Simulation summary

compound, system, functional, remark, "core-level Al 2p3/2 binding energy (from the Fermi level, calibrated to one measured line) [eV]"
bare RuAl(110), "surface Al atom (bonded to 6 Ru and 3 Al, and to S of the adsorbate; level with the adsorbate-free surface's top heavy atom) beside reacted COS (split into CO (on Ru) and S (on Al and Ru)), coverage 1.00 per nm²", RPBE ΔSCF on r²SCAN+rVV10 geometries, "its lab check passed, but had no case like this; its calibration, in a metal, may not carry over; other products may be lower", 72.38